DFT results

Within r2SCAN, W replacing C (W_C) in 4H-silicon carbide [P6_3mc, #186] (4H polytype, off-site W_C(h) resembling W_i next to V_C, charge state +3, 1 unpaired electron) is found to have an on-site force constant of W (softest direction) of 22.6 eV/Å², an on-site force constant of W (intermediate direction) of 37.6 eV/Å² and an on-site force constant of W (stiffest direction) of 39.0 eV/Å².